Within r²SCAN-D4//ωB97X-D3(BJ), the vapor-phase conversion of RhH(CO)3 into RhH3(CO)3 via H2 oxidative addition (remark: the same calculation in ωB97M-V missed its lab check on transition metals' reaction enthalpies) is found to have a Δ_rH(298 K) of -27.9 kJ mol⁻¹.

Within r²SCAN+rVV10//rev-vdW-DF2, cyclo[CH2CH2CH2CHCH] adsorbed on Ni/Si-terminated NiSi(111) (remark: the same calculation in rev-vdW-DF2 missed its lab check on binding energies) is found to have a ΔG_ads (harmonic approximation, 200 °C, 10 Pa) of -0.56 eV, a ΔG_ads (harmonic approximation, 300 °C, 10 Pa) of -0.27 eV and a ΔG_ads (harmonic approximation, 400 °C, 10 Pa) of 0.01 eV.

Within binary-encounter-Bethe (BEB) theory on Hartree-Fock orbitals with an ωB97M-V threshold, gaseous RhFCl2 (name: dichlorofluororhodium) (remark: not checked against measurements; Hartree-Fock's electronic state may differ from DFT's) is found to have a total electron-impact ionization cross section at 100 eV of 10.7 Å², a total electron-impact ionization cross section at 200 eV of 8.92 Å², a total electron-impact ionization cross section at 500 eV of 5.47 Å² and a total electron-impact ionization cross section at 1000 eV of 3.38 Å².

A C atom (bonded to 2 H and C, and to O of the surface) of intact adsorbed C2H4 on non-crystalline InGaZnO4 carrying 6.9 OH per nm² of surface (adsorbed at a surface density of 0.86 × 10¹⁴ per cm²) was studied in r²SCAN ΔSCF on r²SCAN+rVV10 geometries (remark: not checked against measurements; one small patch, and a learned potential made the glass; the surface is metastable, as it has a lower form; a bond of the surface opens), where its C 1s core-level shift (CLS) from the line of C with bonds to 2 H and to C in gas-phase C2H4 equals 0.24 eV, its initial-state C 1s binding energy shift with respect to C bound to 2 H and another C in gaseous C2H4 equals 1.59 eV and its core-hole screening contribution to the C 1s binding energy shift with respect to C bound to 2 H and another C in gaseous C2H4 equals -1.35 eV.

the formation of [Hg(OH)(H2O)2]⁺(aq) from [Hg(H2O)6]²⁺(aq) with release of H⁺ and 3 H2O into solution was studied in PBE0-D3(BJ)/SMD//B3LYP-D4 with no outer waters and a literature proton hydration energy (remark: the same calculation in ωB97M-V/SMD missed its lab check; the method's mean absolute error on like measurements is 4.1 log units), where its dissociation constant (pKa, 25 °C) equals -1.2.

O on P's site next to O on P's site in zinc-blende InP (F-43m) (in its lowest form at each charge) was studied in HSE06 hybrid DFT, where its algebraically smallest eigenvalue of P_ij, the elastic dipole tensor, in the 0 charge state (positive if the crystal expands) equals -20.7 eV, its P_2 (q = 0), elastic dipole tensor eigenvalue with P_1 ≤ P_2 ≤ P_3 (positive for expansion) equals -15.9 eV and its largest eigenvalue of the defect force-dipole tensor at charge 0 (positive when the defect expands the lattice) equals -8.7 eV.

An In atom (neighbours O at 2.10, 2.10, 2.27 and 2.32 Å; nearest metal Zn at 2.84 Å; 1.92 Å from the defect) with the most spin in its sphere at an O vacancy (charge +1; the missing O was bonded to 1 In and 3 Zn; nearest metals Zn at 1.9 Å, In at 1.9 Å, Zn at 2.3 Å, Zn at 2.5 Å and Zn at 3.5 Å) in amorphous multicomponent oxide with In, Ga and Zn cations in a mole ratio of 1:1:2 was studied in HSE06 on r²SCAN geometries (remark: not checked against measurements; a learned potential made the glass; this method's Ga and In couplings were 30 to 70% too small in two measured radicals; the isotropic part lacks core polarization; this form is never the stable one in HSE06), where its Fermi contact term for ¹¹⁵In equals 3619 MHz, its principal ¹¹⁵In hyperfine coupling constant of least magnitude equals 3530 MHz, its ¹¹⁵In hyperfine coupling tensor principal component (intermediate in magnitude) equals 3531 MHz and its principal value of A(¹¹⁵In) with the largest magnitude equals 3796 MHz.

Pt_Co in cobalt disilicide (CoSi2) (#225) was studied in PBEsol + defect scattering theory (remark: not checked against measurements), where its specific residual resistivity (dilute limit) equals 2.26 μΩ cm per at.%.